HSE06 predicts that Mo_Si in chalcopyrite magnesium silicon phosphide (sublattice concentration 1/16) has a cell length a of 5.717 Å, a unit cell dimension c of 10.26 Å, a mean distance between the dopant and its 4 nearest neighbours of 2.345 Å and a ΔV_atom/V_atom of 0.732 %.
PBEsol predicts that In2RuY6 (space group P31m, no. 157) has a cell length a of 8.492 Å and a unit cell dimension c of 3.822 Å.
r2SCAN gives Ag_Cu in Bi2CuKS4 (space group P21, no. 4) (sublattice concentration 1/4) a cell length a of 4.051 Å, a unit-cell parameter b of 14.51 Å, a unit cell dimension c of 7.203 Å, a mean distance between the dopant and its 4 nearest neighbours of 2.585 Å and a ΔV_atom/V_atom of 2.064 %.